## gaseous Cu(dmap)2, name: bis(1-dimethylamino-2-propoxo)copper
binary-encounter-Bethe (BEB) theory on Hartree-Fock orbitals with an ωB97M-V threshold results
remark: not checked against measurements; its ionization threshold is unsure; Hartree-Fock's electronic state may differ from DFT's
total electron-impact ionization cross section at 8 eV: 0.0575 Å²
total electron-impact ionization cross section at 10 eV: 0.222 Å²
total electron-impact ionization cross section at 12 eV: 0.991 Å²
total electron-impact ionization cross section at 15 eV: 3.32 Å²
total electron-impact ionization cross section at 20 eV: 10.0 Å²
total electron-impact ionization cross section at 30 eV: 20.8 Å²

## gaseous Ir(allyl)2, name: bis(allyl)iridium
binary-encounter-Bethe (BEB) theory on Hartree-Fock orbitals with an ωB97M-V threshold results
remark: not checked against measurements; its ionization threshold is unsure; Hartree-Fock's electronic state may differ from DFT's
total electron-impact ionization cross section at 8 eV: 0.0744 Å²
total electron-impact ionization cross section at 10 eV: 0.582 Å²
total electron-impact ionization cross section at 12 eV: 1.68 Å²
total electron-impact ionization cross section at 15 eV: 3.95 Å²
total electron-impact ionization cross section at 20 eV: 8.35 Å²
total electron-impact ionization cross section at 30 eV: 14.7 Å²

## gaseous Bi(OMe), name: methoxobismuth
binary-encounter-Bethe (BEB) theory on Hartree-Fock orbitals with an ωB97M-V threshold results
remark: not checked against measurements
total electron-impact ionization cross section at 8 eV: 0.0585 Å²
total electron-impact ionization cross section at 10 eV: 0.677 Å²
total electron-impact ionization cross section at 12 eV: 1.38 Å²
total electron-impact ionization cross section at 15 eV: 2.57 Å²
total electron-impact ionization cross section at 20 eV: 4.48 Å²
total electron-impact ionization cross section at 30 eV: 7.07 Å²

## gaseous TiS, name: titanium monosulfide
binary-encounter-Bethe (BEB) theory on Hartree-Fock orbitals with an ωB97M-V threshold results
remark: not checked against measurements; Hartree-Fock's electronic state may differ from DFT's
total electron-impact ionization cross section at 8 eV: 0.239 Å²
total electron-impact ionization cross section at 10 eV: 1.16 Å²
total electron-impact ionization cross section at 12 eV: 2.58 Å²
total electron-impact ionization cross section at 15 eV: 4.44 Å²
total electron-impact ionization cross section at 20 eV: 6.51 Å²
total electron-impact ionization cross section at 30 eV: 8.54 Å²

## gaseous Ru(EtCp)(CO)2, name: dicarbonyl(ethylcyclopentadienyl)ruthenium
binary-encounter-Bethe (BEB) theory on Hartree-Fock orbitals with an ωB97M-V threshold results
remark: not checked against measurements; Hartree-Fock's electronic state may differ from DFT's
total electron-impact ionization cross section at 8 eV: 0.147 Å²
total electron-impact ionization cross section at 10 eV: 0.595 Å²
total electron-impact ionization cross section at 12 eV: 1.55 Å²
total electron-impact ionization cross section at 15 eV: 3.48 Å²
total electron-impact ionization cross section at 20 eV: 8.12 Å²
total electron-impact ionization cross section at 30 eV: 16.0 Å²

## gaseous ZrMe(OMe), name: methoxo(methyl)zirconium
binary-encounter-Bethe (BEB) theory on Hartree-Fock orbitals with an ωB97M-V threshold results
remark: not checked against measurements; Hartree-Fock's electronic state may differ from DFT's; a ground state's spin is unsure
total electron-impact ionization cross section at 8 eV: 0.614 Å²
total electron-impact ionization cross section at 10 eV: 1.39 Å²
total electron-impact ionization cross section at 12 eV: 2.27 Å²
total electron-impact ionization cross section at 15 eV: 3.79 Å²
total electron-impact ionization cross section at 20 eV: 6.44 Å²
total electron-impact ionization cross section at 30 eV: 9.92 Å²

## gaseous LuH, name: lutetium monohydride
binary-encounter-Bethe (BEB) theory on Hartree-Fock orbitals with an ωB97M-V threshold results
remark: not checked against measurements; Hartree-Fock's electronic state may differ from DFT's
total electron-impact ionization cross section at 8 eV: 0.544 Å²
total electron-impact ionization cross section at 10 eV: 1.41 Å²
total electron-impact ionization cross section at 12 eV: 2.29 Å²
total electron-impact ionization cross section at 15 eV: 3.44 Å²
total electron-impact ionization cross section at 20 eV: 4.66 Å²
total electron-impact ionization cross section at 30 eV: 5.73 Å²

## gaseous V(OiPr)2, name: diisopropoxovanadium
binary-encounter-Bethe (BEB) theory on Hartree-Fock orbitals with an ωB97M-V threshold results
remark: not checked against measurements; Hartree-Fock's electronic state may differ from DFT's
total electron-impact ionization cross section at 8 eV: 0.0682 Å²
total electron-impact ionization cross section at 10 eV: 0.224 Å²
total electron-impact ionization cross section at 12 eV: 0.558 Å²
total electron-impact ionization cross section at 15 eV: 2.20 Å²
total electron-impact ionization cross section at 20 eV: 6.82 Å²
total electron-impact ionization cross section at 30 eV: 14.0 Å²